{"formula": "KCaSbBr2Cl4", "sg": "C2", "xc": "HSE06", "volume per atom [Å³/atom]": 34.5}
{"formula": "Li7Ni3", "sg": "C2/m", "xc": "PBEsol", "volume per atom [Å³/atom]": 12.6}